Computed values

Formula, Space group, System, Functional, E_f [eV]
GeSb2Te4, R3m, "neutral O interstitial, 28-atom cell, from the pure elements", rev-vdW-DF2, -1.03